Formula  Space group  Theory  Result
tetragonal GaRuMnV  P4mm, No. 99  r²SCAN  colour CIELAB (L*) 79; colour CIELAB (a*) 1; colour CIELAB (b*) 2; colour CIELAB (C*) 3
Zn3Ga2Te6  C2  r2SCAN+rVV10  mean Bader basin volume (Zn) 17.0 Å³; mean Bader basin volume (Ga) 18.1 Å³; mean Bader basin volume (Te) 39.3 Å³
tetragonal germanium  I4/mmm, No. 139  r²SCAN  states at the Fermi level 0.014 per eV per atom
trigonal Ca2NaCs3F9  P-3m1, No. 164  r²SCAN  magnetic moment 0.07 μB per atom